Simulation summary

formula, symmetry, case, method, result
Zr36Be, C2, spin-paired calculation, r2SCAN, ΔE_f 0.05 eV/atom
LaPd3Pt2, Cmmm, (111) surface, r2SCAN, surface energy σ 1.64 J/m^2
Pb3O2Br2, Pnma, -, DD-RSH-CAM with spin-orbit coupling, "calculated DD-RSH-CAM direct–fundamental gap difference E_g,dir − E_g 0.05 eV"
Po2TeSe6, C2/m, -, r2SCAN+D4, ΔE_f -0.08 eV/atom
Ba2InSbO6, Fm-3m, -, HSE06, calculated band-gap energy 2.62 eV
Bi4Ge3O12, I-43d, -, DD-r2SCANH with spin-orbit coupling, energy by which the lowest direct gap exceeds the band gap with the DD-r2SCANH functional 0.05 eV
Y3WO7, Cmcm, -, r2SCAN+U, calculated band-gap energy 1.49 eV
CuHgF4, I4/mcm, -, r2SCAN, D_calc 7.32 g/cc; E_compound − E_competing phases -6 meV/atom; cohesive energy E_c 3.04 eV/atom
Nb5B6, Cmmm, neutral missing B atom (V_B), r2SCAN, vacancy formation energy of the most electronegative element 1.53 eV; M_tot(with vacancy) − M_tot(pristine) 0.00 μ_B
BaZnBe2O4, P-62c, -, PBEsol, elastic shear modulus 68 GPa; E 173 GPa
magnesium thioaluminate, P-3m1, -, r2SCAN+rVV10, energy per unit area required to peel a layer from the bulk 15.1 meV/Å²; exfoliation energy without dispersion correction 2.72 meV/Å²
LaBiS3, Pnma, "neutral missing S atom (V_S), at the S-rich extreme", r2SCAN+rVV10, formation enthalpy 2.61 eV
In2S3, I41/amd, Sr on In's site, "the study of a defect (r2SCAN, against HSE06's band edges, with one trapped carrier's self-interaction removed)", "ΔH_f of the defect at E_F = E_VBM + E_g/2 in its most favorable growth limit 1.07 eV; ΔH_f of the defect at E_F = E_VBM + E_g/2 on its energetically preferred site, in its most favorable growth limit 1.07 eV"
Sc17B36Sb, R-3m, (10-11) surface, r2SCAN, surface energy σ 2.53 J/m^2
CeBi3Se6, P2_1/m, -, r2SCAN+rVV10, B_0 40 GPa
LaAg3Sn2, C2/m, -, r2SCAN+rVV10, elongation of the equilibrium crystal habit 1.03; flatness of the equilibrium crystal habit 1.16; dominant facet family's share of the equilibrium crystal shape (ECS) area 15 %; average surface energy of the equilibrium crystal shape 1.005 J/m^2; nanoparticle formation energy (size 5 nm) -0.194 eV/atom; Wulff shape sphericity Ψ 0.94
(100)-oriented indium monofluoride surface, Pbcm, -, r2SCAN+rVV10, valence band maximum below the vacuum level 4.46 eV
(010)-oriented CaCd2Se2S surface, Cmc2_1, -, r2SCAN+rVV10, surface energy σ 0.49 J/m^2
Tl2CdGeTe4, I-42m, -, HSE06, calculated smallest valence-to-conduction band separation at the same k-point 1.01 eV; bandgap calculated with spin–orbit coupling (SOC) 0.82 eV; D_calc 6.96 g/cc; E_compound − E_competing phases 0 meV/atom
Co5Al3, Cmmm, -, r2SCAN, ΔE_f -0.38 eV/atom
La2O2(O2), C2/m, As on La's site, "r2SCAN, against HSE06's band edges", E_C − E_D 3.32 eV; energy separation between the deepest defect level and the nearest band edge 1.96 eV
Sr4Cu2O7, Cmmm, -, r2SCAN, volume 16.5 A^3/atom
Pb2Se5, P1, -, "HSE06 with spin-orbit coupling where it matters, at 300 K", hole density-of-states effective mass (HSE06) 0.59 mₑ
(001)-oriented Cu2CdGeTe4 surface, I-42m, -, r2SCAN, ΔE_ads of undissociated NH3 at the r²SCAN level -0.59 eV